First-principles data

Calculations on TaGaOCl4 (C2) with r²SCAN+rVV10 yield a volume of 23 Å³/atom.
With SevenNet-l3i5 (machine-learned potential), we obtain for AlGa3N3P (Pm) a volume of 13 Å³/atom.
Calculations on Rb2CdSnTe4 (I-42m) with r2SCAN yield a volume of 37 Å³/atom.
With r2SCAN, we obtain for Ba3Ga2Ge2 (Immm) a volume of 31 Å³/atom.